Computed values

AlCl3(ads) → AlCl2(ads) + Cl(ads) on Al3Ti(110) (Al termination, I precoverage 6.4 nm⁻²), slab cell with a surface area of 1.4 nm²
functional: rev-vdW-DF2
remark: the layer has a lower arrangement that the search missed; the saddle has no imaginary mode on a rigid slab; getting through the layer probably has a higher barrier; the saddle is mainly another motion than the bond's breaking
breaking Al-Cl bond distance at the TS: 3.23 Å
Bader charge on the adsorbate in the transition state (net): -1.04 e
ΔZPE‡ (forward): -0.01 eV

the reaction Al(CH3)2Cl* → Al(CH3)2* + Cl* on Al/Sc-terminated Al3Sc(111) precovered with 16.4 Al per nm², 1.16 nm² cell
functional: rev-vdW-DF2
remark: the surface itself rearranges
breaking Al-Cl bond distance at the TS: 3.20 Å
magnitude of the TS imaginary frequency with the slab atoms held fixed: 47 cm⁻¹
Bader charge on the adsorbate in the transition state (net): -0.56 e
ΔZPE‡ (forward): -0.02 eV